Calculated properties

HSE06 run on La₂AgGa₂ (P4/mbm) finished: calculated Eg = 0.00 eV
r2SCAN run on La₂NiGa₆ (Fm-3m), (111) slab, film thickness 5.1 Å finished: calculated Eg = 0.00 eV
PBEsol run on Ti₆Al₂O (P-3m1) finished: calculated Eg = 0.00 eV
HSE06 run on W2C, (11-20) film, about 10 Å thick, with V for the outermost W finished: calculated Eg = 0.00 eV
r2SCAN run on rocksalt PuSb finished: calculated Eg = 0.00 eV
N12-SX run on ordered HfSe₁.₂₅Te₀.₇₅ (Pm), two-dimensional crystal, 1-layer finished: calculated Eg = 0.52 eV
HSE06 run on AuCoS₂ (P6₃/mmc) finished: calculated Eg = 1.23 eV
WC run on Rb2Se5 (C2/m), (010) surface, 17.0 Å film finished: calculated Eg = 0.57 eV